First-principles data

According to SevenNet-l3i5 (machine-learned potential), NaLaSeSO$_{8}$ (space group P3m1) has a formation energy from the elements of -1.8 eV/atom.
At the optPBE-vdW level, Al$_{6}$CoNiPt$_{2}$ (space group P3m1) shows an atomic volume of 15 Å^3/atom.